When an isolated neutral Al–K atom pair (lowest state identified, spin-unrestricted SCF) is calculated with scalar-relativistic r²SCAN, the difference between the numbers of majority- and minority-spin electrons at 0.125 Å is 0.00, the difference between the numbers of majority- and minority-spin electrons at 0.15 Å is 2, the difference between the numbers of majority- and minority-spin electrons at 0.2 Å is 0.00, the difference between the numbers of majority- and minority-spin electrons at 0.25 Å is 0.00, the difference between the numbers of majority- and minority-spin electrons at 0.3 Å is 0.00 and the difference between the numbers of majority- and minority-spin electrons at 0.35 Å is 0.00.